At the PBE level, Bi2Te3-type indium sesquitelluride in R3̄m shows a lattice constant a of 4.330 Å, a lattice constant c of 29.17 Å, a density of 6.443 g/cm³, a mean distance to the nearest neighbour of 2.970 Å and a shortest distance between two atoms of 2.918 Å. In experiments on it, a = 4.27, c = 29.65 Å (tetradymite type, high-pressure phase). In experiments on In2Te3 (sphalerite, F-43m), the density is 5.8 g/cm³ (high-temperature form).

According to PBE, the (1 0 0) GeSc₂SeTe₃ surface in Imm2 (11.6 Å slab) has a mean distance to the nearest neighbour of 2.702 Å, a distance between the film's outermost nuclei of 9.534 Å and a shortest distance between two atoms of 2.545 Å.

At the SevenNet-0 (machine-learned potential) level, Be6P2BiAs in Fmm2 (remark: doubtful: the cell and its end members may not have kept one structure) shows an energy of mixing from Be3PAs and Be3PBi in the Pmm2 structure of -17.15 meV/atom.

According to r2SCAN, a neutral S(Se) center (site 1 of 2) in ordered PtS₀.₅SeTe₀.₅ in P3m1 (supercell size: 24 atoms, reference: pure elements) (remark: doubtful: it includes the strain energy of another functional's geometry) has a formation energy of 0.05 eV.

According to PBEsol, the (101̄1) Y₂TeO₆ surface in R3̄ (14.7 Å slab) has a surface energy of 0.77 J/m2.

At the rSCAN level, the (0 0 1) columbite-type tin(IV) oxide surface (10.5 Å slab) (remark: doubtful: it includes the strain energy of another functional's geometry) shows a surface energy of 1.75 J/m2.

According to HSE06, the (110) surface of BeTe in F-43m (6.0 Å film) has an ionization energy of 5.91 eV.

According to EAM (force field), Fe₅Ni₂ in C2/m has a lowest optical phonon at the zone centre (negative if imaginary) of 106.2 cm⁻¹.

At the optB88-vdW level, a film with its surfaces parallel to the (111) planes of CoSi₂ (cobalt disilicide) (~9 Å thick, outermost Si replaced by Fe) shows a work function of 3.71 eV.

At the LDA level, N substituting for P (site 2 of 2) in Ga5P2As3 in R3m (1 in 8) (remark: doubtful: it includes the strain energy of another functional's geometry) shows a substitution energy of 0.94 eV.

At the PET-OMAD-S (machine-learned potential) level, SrMgSe2 in P4/mmm shows a formation energy of -1.53 eV/atom.

At the PBEsol level, the (010) surface of PtPdSi2 in Pmc21 (18.0 Å film) shows a calculated band gap of 0.00 eV.